Simulation summary

PBEsol run on Mg2CrFeAl2O8 [Imm2] (remark: not the ground state) finished: energy of mixing from MgFeAlO4 and MgCrAlO4 in the Imma structure = 0.091 meV/atom, Poisson's ratio (Hill average) = 0.340, longitudinal speed of sound in a polycrystal = 8.202 km/s, transverse speed of sound in a polycrystal = 4.035 km/s, elastic Debye temperature = 629.0 K